harmonic transition-state theory on RPBE//rev-vdW-DF2 gives the reaction Ru(dmpd)2* → Ru(dmpd)* + dmpd* on Ru(10-15) precovered with 5.9 CO per nm² (1.69 nm² cell, dmpd: 2,4-dimethylpentadienyl) (remark: a lower path may have been missed; any barrier to entering the layer is left out; DFT didn't follow the whole path; may be too fast, as any rise to the separated fragments isn't counted) a common logarithm of the reaction probability per surface collision from the gas phase at 300 °C, layer blocking not included of -16.9.